{"compound": "MnNiLu2O6", "space_group": "P21/c", "method": "HSE", "Λ at κ_cum/κL = 0.5 (HSE06 phonon BTE, 300 K) [nm]": 55.6, "fraction of the scattering of heat-carrying phonons arising from four-phonon (4ph) processes in an HSE06 Boltzmann transport calculation at 300 K [%]": 10.6}